First-principles data

| compound | symmetry | system | theory | remark | result |
|---|---|---|---|---|---|
| N-terminated ε-TaN(10-11) with an adsorbed layer of (CH3)3CN | - | A = 1.96 nm² | rev-vdW-DF2 | - | work function for an areal density of 3.6 adsorbates per nm² 3.35 eV; mean atoms-in-molecules (Bader) net charge per adsorbate at 3.6 per square nanometre -0.97 e |
| scandium–iridium neutral-atom pair in isolation | - | lowest-energy state found, separate α and β spatial orbitals | scalar-relativistic r2SCAN | - | excess of α over β electrons at an interatomic distance of 0.7 Å 0.00; excess of α over β electrons at an interatomic distance of 0.8 Å 0.00; excess of α over β electrons at an interatomic distance of 0.9 Å 0.00; excess of α over β electrons at an interatomic distance of 1 Å 0.00; excess of α over β electrons at an interatomic distance of 1.1 Å 0.00; excess of α over β electrons at an interatomic distance of 1.2 Å 0.00 |
| cubic Ir (iridium) | Fm-3m, #225 | suspended 1.68 nm diameter [100]-oriented nanowire, 60 atoms per unit cell, T = 300 K, transport along the wire axis | r2SCAN | not checked against measurements; the k-mesh may miscount a channel | ballistic conductance 22.9 G₀; specific ballistic conductance Gb/A 0.796 ×10¹⁵ S/m²; area-normalized ballistic conductance relative to bulk 0.394; σ/σ_bulk (same constant τ) 0.193 |
| gas-phase dissociative electron attachment e⁻ + SiF(OMe) → Si(OMe) + F⁻ | - | - | PBE0-D3(BJ)//ωB97X-D3(BJ) | not checked against measurements | thermochemical onset at 0 K 3.08 eV |
| hydroxylated α-cristobalite SiO2(101) (single silanols, 4.9 OH/nm²) | - | Mg atom (in H2MgN; bonded to N, and to 2 O of the surface) of the adsorbed product of the step O-Mg(C5H5)* + NH3 → O-Mg(NH2)* + CpH (earlier: MgCp2 binds at O-H and loses Cp as CpH), at a coverage of 0.61/nm² | HSE06 ΔSCF on r2SCAN+rVV10 geometries | not checked against measurements; the product may have lower forms | core-level Mg 2p3/2 binding-energy shift (relative to Mg bonded to 10 C in gaseous MgCp2) -0.16 eV |
| gaseous YCl3⁺ | - | doublet, cation of: yttrium trichloride | ωB97X-D3(BJ) | - | harmonic frequency ω_1 (of 6 modes, lowest first) 65 cm-1; harmonic frequency ω_2 (of 6 modes, lowest first) 66 cm-1; harmonic frequency ω_3 (of 6 modes, lowest first) 213 cm-1; harmonic frequency ω_4 (of 6 modes, lowest first) 263 cm-1; harmonic frequency ω_5 (of 6 modes, lowest first) 369 cm-1; harmonic frequency ω_6 (of 6 modes, lowest first) 437 cm-1 |
| a-InGaZnO4 at a low density of 4.75 g/cm³ | - | In atom (bonded to 5 O; to 4 O without the defect; 2.84 Å from the defect) at interstitial H (charge +1; as a hydroxyl; nearest metals Ga at 2.5 Å, Ga at 2.7 Å, In at 2.8 Å, Ga at 3.3 Å and Ga at 3.9 Å) | HSE06 on r2SCAN geometries | such values missed their lab check, which had only other elements; a learned potential made the glass; includes a lasting rearrangement of the glass | ¹¹⁵In quadrupole coupling C_Q (eQV_zz/h) 161 MHz |
| amorphous In-Ga-Zn oxide (In:Ga:Zn = 1:2:1) | - | O atom (bonded to 1 In, 2 Ga and 1 Zn; 2.55 Å from the defect) at an O vacancy holding two H (charge 0; as two H on metals; the missing O was bonded to 3 In; nearest metals In at 2.1 Å, In at 2.1 Å, In at 2.1 Å, Ga at 3.2 Å and Zn at 3.7 Å) | HSE06 on r2SCAN geometries | such values missed their lab check; a learned potential made the glass; the sign means little, as η is near 1 | ¹⁷O quadrupole coupling C_Q (eQV_zz/h) -3.04 MHz |
| gas-phase reaction TiCpF3 → TiCpF2 + F | - | - | a collision-limit estimate on ωB97M-V//PBE0-D3(BJ) | not checked against measurements | common logarithm of an upper bound on the high-pressure-limit rate constant in s⁻¹ at 200 °C -36.6; common logarithm of an upper bound on the high-pressure-limit rate constant in s⁻¹ at 300 °C -27.0; common logarithm of an upper bound on the high-pressure-limit rate constant in s⁻¹ at 400 °C -20.3 |
| wurtzite GaN | P63mc | Mn on Ga's site, charge 0, spin 2, about C3v symmetry, nucleus: Ga with 4 N at 1.94 to 1.95 Å, 4.5 Å from the atom with the most spin, mean of 3 alike | DD-PBE0 on HSE06 geometries | the isotropic part lacks core polarization | A_iso(⁶⁹Ga) 0.24 MHz; b(⁶⁹Ga) (axial hf term, A∥ = a + 2b) 0.20 MHz |
| an O vacancy in amorphous In-Ga-Zn oxide (In:Ga:Zn = 1:3:2) | - | 168-atom sample no. 2, Fermi level at the conduction band minimum, against ½O2 | HSE06 | a learned potential made the glass; not checked against measurements | E_form (q = 0, most stable site) 2.65 eV |
| the reaction Ir(cyclo[C(CHCH3)CHCHCHCH])(cod)* → Ir(cod)* + cyclo[C(CHCH3)CHCHCHCH]* on Si-terminated IrSi(011) (axes b < a < c) | - | cod: 1,5-cyclooctadiene | rev-vdW-DF2 | this method puts whole depositions too far uphill | reaction energy with each species adsorbed separately -1.12 eV |
| the reaction SiI2OCH(CH2N(CH3)2)(CH3)* → SiIOCH(CH2N(CH3)2)(CH3)* + I* on Si-terminated NiSi2(111) | - | - | r2SCAN+rVV10//rev-vdW-DF2 | not checked against measurements | reaction energy with each species adsorbed separately 0.03 eV |
| cubic LiAg2Al | Fm-3m, #225 | r²SCAN geometry | LAK + Boltzmann transport with a constant mean free path | the same calculation in r2SCAN missed its lab check | 1/(e·abs(mean RH)) at 295 K 10.1 ×10²² cm⁻³; Hall mobility μH at 295 K per nanometer of mean free path 0.707 cm2/V·s |
| bare Co(0001) | - | reaction CoCp2 → C10H9Co* + H* (by C-H scission; CoCp2 = bis(cyclopentadienyl)cobalt) at a full inhibitor layer of aniline (bound by aniline → C6H6N* + ½ H2; 2.0 per nm²), 1.47 nm² cell | r2SCAN+rVV10 | not checked against measurements; its electronic state is in doubt; the inhibitors move aside, over an unknown barrier | reaction energy from the separated reactants to the adsorbed products -1.10 eV |
| amorphous 3:1:2 indium-gallium-zinc oxide | - | Zn atom (bonded to 4 O; 3.82 Å from the defect) at an O vacancy (charge +2; the missing O was bonded to 1 In, 2 Ga and 1 Zn; nearest metals Zn at 2.0 Å, In at 2.1 Å, Ga at 2.2 Å, Ga at 2.3 Å and In at 3.7 Å) | r2SCAN | such values missed their lab check; a learned potential made the glass; includes a lasting rearrangement of the glass | C_Q(⁶⁷Zn) 12.4 MHz; quadrupole asymmetry parameter η 0.68 |